Calculated properties

formula, space group, system, functional, computed largest E_g near the Fermi energy [eV], computed HOMO-LUMO gap [eV]
BaScCuSe3, Cmcm, "Cl substituting for Se (4-fold site), 1 in 18", DFT-HSE06, 1.567, 0.000